Computed values

1. gas-phase reaction Sn(OH)3Cl + H2O → Sn(OH)4 + HCl: ωB97X-D3(BJ) Sn-O distance (new bond in the first product) 1.94 Å, Sn-O Mayer bond order (new bond in the first product) 1.00, Hirshfeld charge on the Sn in the first product 0.82 e, H-Cl distance (new bond in the second product) 1.28 Å, H-Cl Mayer bond order (new bond in the second product) 0.99